DFT results

formula; space group; theory; mean electron effective mass [electron masses]
Cs2Ag2SeTe; P4mm; HLE17; 0.27